Computed values

| Compound | Space group | Functional | Remark | ΔE (vs. P-6m2 phase) [meV per atom] |
|---|---|---|---|---|
| HfZrN2 | R-3m | optB88-vdW | doubtful: it includes the strain energy of another functional's geometry | -51.89 |
| MgCdSe2 | R-3m | PBEsol+D3(BJ) | - | -85.91 |
| CaAuAs | P4/nmm | r²SCAN | doubtful | 148.8 |
| SrAuBi | R3m | HISS+SOC | doubtful: it includes the strain energy of another functional's geometry | 8.37 |
| ZrTe | P63mc | r²SCAN | - | 581.1 |
| ScAuGa | P-62m | LDA | doubtful: it includes the strain energy of another functional's geometry | -21.00 |
| 2H-TaS2 | P63/mmc | HSE06+D3(BJ) | doubtful: it includes the strain energy of another functional's geometry | 5.33 |